Calculated properties

barium rhodium tantalum oxide Ba₂RhTaO₆ [No. 225]; r2SCAN meta-GGA; calculated band-gap energy: 1.5 eV
Li2Zr2IrPtAlSn [R3m]; HSEsol; calculated band-gap energy: 2.0 eV